monoclinic CrPSe<sub>3</sub> (space group P2<sub>1</sub>/m, no. 11) | r2SCAN+rVV10 shifted to the HSE06 gap | refractive index n<sub>b</sub> at 589 nm: 3.86 | refractive index approximately perpendicular to (001) at a wavelength of 589 nm: 3.12 | RI at 589 nm (vibration direction 6° from a): 4.29
orthorhombic barium copper oxide Ba<sub>3</sub>Cu<sub>2</sub>O<sub>5</sub> (space group Immm, no. 71) | r2SCAN shifted to the HSE06 gap | refractive index at 589 nm for light polarized along a: 2.01 | refractive index n<sub>b</sub> at 589 nm: 3.50 | refractive index at 589 nm for light polarized along c: 2.44